Calculated properties

At the r²SCAN level, substitutional germanium (Ge_Ga) with additional hydrogen near the a-HfO2/a-InGaZnO4 heterointerface (2.9 Å into the amorphous InGaZnO4 from interface 1) (remark: one site in one model; one charge is only metastable; the glass itself may hold the carrier; includes a wider rearrangement of the stack; the same calculation in HSE06 missed its lab check) shows a transition level above valence band of amorphous InGaZnO4 (+2/+1) of 2.38 eV, a transition level above valence band of amorphous InGaZnO4 (+2/0) of 2.01 eV and a transition level above valence band of amorphous InGaZnO4 (+1/0) of 1.64 eV.

At the rev-vdW-DF2//r²SCAN+rVV10 level, CF2 on H-covered GaN(0001) where H occupies 3/4 of the top-layer Ga atoms (coverage 0.95 per nm², intact) (remark: not checked against measurements; the slab has an unscreened polarization field; at best metastable, as a reacted form is lower in r2SCAN+rVV10) shows an adsorption energy (negative if bound) of -1.06 eV.

At the ωB97X-D3(BJ) level, the reactant complex for gas-phase oxidative addition of CH4 to Ru(CH2CHCH2)2 to give RuH(CH2CHCH2)2(CH3) (singlet) shows an entropy at 298 K and 1 bar relative to the separated reactants of -128.1 J/(mol K) and a total Hirshfeld charge on the first reactant's atoms of -0.06 e.

At the r²SCAN level, Ir-site Ta at the [1-10] symmetric tilt Σ3 (111) grain boundary in CsCl-type IrAl (most stable site, one solute atom per 0.62 nm²) shows a shortest Ta-Ir distance from the solute of 2.65 Å, a shortest Ta-Al distance from the solute of 2.68 Å, a Bader charge of the Ta solute of 0.98 e, a Hirshfeld magnetic moment of the Ta solute of 0.00 μB and a Voronoi volume of the Ta solute of 14.8 Å³.

According to ωB97X-D3(BJ), the reaction IrCl(CO)3(g) + SiH2Cl2(g) → Ir(SiHCl2)(CO)3(g) + HCl(g) has a transition-state entropy at 298 K and 1 bar (relative to the separated reactants, singlet path, step 2 of 2) of -166.4 J/(mol K) and a zero-point contribution to the transition-state enthalpy (relative to the separated reactants, singlet path, step 2 of 2) of -7.1 kJ/mol.

According to HSE, the La_Hf-W_Hf complex in monoclinic hafnium oxide (P2_1/c) (charge -2, spin 3/2, about C1 symmetry, nucleus: Hf with 7 O at 2.06 to 2.19 Å, 3.2 Å from the atom with the most spin) (remark: hardly checked against measurements for such a metal; the isotropic part lacks core polarization) has an isotropic ¹⁷⁷Hf hyperfine coupling a of 7.53 MHz and an axial ¹⁷⁷Hf hyperfine coupling b (A∥ = a + 2b) of -0.14 MHz.

At the transition-state theory on HSE06-D3(BJ)//r²SCAN+rVV10 with a ωB97M-V cluster correction level, the etch step (*O)2SiF2 + HCl(g) → (*O)SiClF2 + *OH (HCl breaking the Si-O back bond; once the site has reacted with 1 HF) on (101) α-cristobalite SiO2 bearing 4.9 NH2 groups per nm² (1.63 nm² cell) (remark: r2SCAN+rVV10 missed its lab check on barriers; a proton is already shared or passed in the adsorbed state; the surface is metastable, as it has a lower form) shows a log10 of the rate constant of crossing the barrier in s⁻¹ (from the adsorbed state, 25 °C) of -14.8, a log10 of the rate constant of crossing the barrier in s⁻¹ (from the adsorbed state, 250 °C) of -3.1 and a log10 of the rate constant of crossing the barrier in s⁻¹ (from the adsorbed state, 600 °C) of 3.1.

At the HSE06 on r²SCAN geometries level, a Ga atom (bonded to 4 O at 1.80 to 1.90 Å) (the higher in coupling of 2 such) in a-Ga-Zn-O (cation ratio Ga:Zn = 1:2) (defect-free, quenched sample 5) (remark: such values missed their lab check; a learned potential made the glass) shows a quadrupole coupling C_Q of ⁷¹Ga of -11.0 MHz.